When gaseous As(O)H (name: hydridooxoarsenic) is calculated with binary-encounter-Bethe (BEB) theory on G0W0 levels//ωB97X-D3(BJ) (remark: not checked against measurements), the total electron-impact ionization cross section at 12 eV is 0.203 Å², the total electron-impact ionization cross section at 15 eV is 0.891 Å², the total electron-impact ionization cross section at 20 eV is 2.16 Å², the total electron-impact ionization cross section at 30 eV is 3.94 Å², the total electron-impact ionization cross section at 50 eV is 5.38 Å² and the total electron-impact ionization cross section at 70 eV is 5.69 Å².
When gaseous WF5(NEt2) (name: (diethylamido)pentafluorotungsten) is calculated with binary-encounter-Bethe (BEB) theory on G0W0 levels//ωB97X-D3(BJ) (remark: not checked against measurements), the total electron-impact ionization cross section at 12 eV is 0.156 Å², the total electron-impact ionization cross section at 15 eV is 0.949 Å², the total electron-impact ionization cross section at 20 eV is 5.06 Å², the total electron-impact ionization cross section at 30 eV is 12.4 Å², the total electron-impact ionization cross section at 50 eV is 19.6 Å² and the total electron-impact ionization cross section at 70 eV is 22.1 Å².
We ran binary-encounter-Bethe (BEB) theory on Hartree-Fock orbitals with an ωB97M-V threshold on gaseous GeMe3(O2CH) (name: (formato)trimethylgermane) (remark: not checked against measurements) and found that its total electron-impact ionization cross section at 12 eV is 0.227 Å².
We ran binary-encounter-Bethe (BEB) theory on G0W0 levels//ωB97X-D3(BJ) on gaseous SnMe3(NCO) (name: (isocyanato)trimethyltin) (remark: not checked against measurements) and found that its total electron-impact ionization cross section at 12 eV is 0.520 Å², its total electron-impact ionization cross section at 15 eV is 1.97 Å², its total electron-impact ionization cross section at 20 eV is 6.13 Å², its total electron-impact ionization cross section at 30 eV is 12.1 Å², its total electron-impact ionization cross section at 50 eV is 16.9 Å² and its total electron-impact ionization cross section at 70 eV is 18.0 Å².
We ran binary-encounter-Bethe (BEB) theory on G0W0 levels//ωB97X-D3(BJ) on gaseous ScCl3(C2H4) (name: trichloro(ethylene)scandium) (remark: not checked against measurements) and found that its total electron-impact ionization cross section at 12 eV is 0.166 Å², its total electron-impact ionization cross section at 15 eV is 2.87 Å², its total electron-impact ionization cross section at 20 eV is 7.41 Å², its total electron-impact ionization cross section at 30 eV is 13.5 Å², its total electron-impact ionization cross section at 50 eV is 18.2 Å² and its total electron-impact ionization cross section at 70 eV is 19.0 Å².
When gaseous SnCl3(OSiMe3) (name: trichloro(trimethylsiloxo)tin) is calculated with binary-encounter-Bethe (BEB) theory on G0W0 levels//ωB97X-D3(BJ) (remark: not checked against measurements), the total electron-impact ionization cross section at 12 eV is 0.225 Å², the total electron-impact ionization cross section at 15 eV is 2.97 Å², the total electron-impact ionization cross section at 20 eV is 9.67 Å², the total electron-impact ionization cross section at 30 eV is 18.8 Å², the total electron-impact ionization cross section at 50 eV is 26.0 Å² and the total electron-impact ionization cross section at 70 eV is 27.3 Å².
When gaseous MoO2Cl2(thf) (name: dichlorodioxo(tetrahydrofuran)molybdenum) is calculated with binary-encounter-Bethe (BEB) theory on Hartree-Fock orbitals with an ωB97M-V threshold (remark: not checked against measurements), the total electron-impact ionization cross section at 12 eV is 0.119 Å², the total electron-impact ionization cross section at 15 eV is 1.48 Å², the total electron-impact ionization cross section at 20 eV is 5.94 Å², the total electron-impact ionization cross section at 30 eV is 13.3 Å², the total electron-impact ionization cross section at 50 eV is 20.1 Å² and the total electron-impact ionization cross section at 70 eV is 22.1 Å².
When gaseous FeBr(CO)3 (name: bromotricarbonyliron) is calculated with binary-encounter-Bethe (BEB) theory on Hartree-Fock orbitals with an ωB97M-V threshold (remark: not checked against measurements; a ground state's spin is unsure), the total electron-impact ionization cross section at 12 eV is 0.850 Å² and the total electron-impact ionization cross section at 15 eV is 2.20 Å².